Calculated properties

We ran r2SCAN on Ti₂Mg₂Sc₂LiC in R3̄m and found that its energy of formation is -0.22 eV/atom.
We ran r2SCAN on TaRb₂IBr₆ in Fd3̄m and found that its calculated band gap is 2.48 eV.